DFT results

rMS-RPBEl run on Hf₃Ti₂S₄Se₆, niobium replacing titanium (Nb_Ti) (next to 1 S and 5 Se) in a sheet, 1 in 4 finished: work function Φ = 5.16 eV
N12 run on Sr-Pd-Ni-Zn compound SrPdNiZn (space group R3m, No. 160), (112̄0) facet, 6.4 Å film (remark: doubtful: it includes the strain energy of another functional's geometry) finished: surface energy σ = 1.04 J m-2